Computed values

At the MEAM (force field) level, V_Fe^0 (12-fold site) in A15 Fe (relative to the pure elements, supercell of 32 atoms) shows a formation energy of 1.88 eV.
At the DFT-PBEsol level, W_Mo^0 in Al3MoW2N6 (#156) (relative to the pure elements, supercell of 48 atoms) (remark: doubtful: the cells may differ in a second way, such as a distortion that only some of them made, so their differences needn't come from the stated change) shows a formation energy of -0.12 eV.
At the MACE-MPA-0 (machine-learned potential) level, Ni_i^0 in GaNi5Se8 (#119) (relative to the pure elements, supercell of 28 atoms) shows a formation energy of 0.23 eV.
At the r²SCAN+rVV10 level, Vac_V^0 (site 2 of 2) in monoclinic V6C5 (#12) (33-atom simulation cell, V-rich chemical potentials) shows a formation energy of 4.50 eV.